Simulation summary

We ran SOGGA on NbAu2(001) surface (Cmcm) (slab thickness = 12.0 Å) and found that its density of states N(E) averaged over approximately EF ± 0.2 eV is 0.567 states/eV per atom.
We ran HSE06+D3(BJ) on Hf2TiSnTe5S3 (Pm) and found that its theoretical Eg is 0.00 eV.